Simulation summary

NbPt2 (space group Immm), Ni dopant on a Pt site (NiPt), substituted fraction x = 1/18 / r²SCAN / substitution energy 0.82 eV
ZrPdSi (space group Pnma), Ti dopant on a Zr site (TiZr), substituted fraction x = 1/8 / GGA-PBEsol / substitution energy 0.62 eV
Ga3AlP4 (space group C222_1), Zn dopant on a Ga site (ZnGa) (site 1 of 2), substituted fraction x = 1/12 / PET-OMAD-S (machine-learned potential) / substitution energy 0.75 eV
In4Al2P3As3 (space group P3m1), Si substituting for Al (site 1 of 2), 1 in 8 / HSE (remark: doubtful: it includes the strain energy of another functional's geometry) / substitution energy 2.12 eV